Computed values

Crystal; Functional; Eckart transmission coefficient for the highest-energy transition state at 100 °C; Eckart transmission coefficient for the highest-energy transition state at 200 °C; Eckart transmission coefficient for the highest-energy transition state at 300 °C; Eckart transmission coefficient for the highest-energy transition state at 400 °C
gas-phase ligand exchange Ta((CH3)3CN)(N(CH3)2)3 + SiH(CH3)3 → TaH((CH3)3CN)(N(CH3)2)2 + Si(CH3)3(N(CH3)2); ωB97M-V//ωB97X-D3(BJ); 1; 1; 1; 1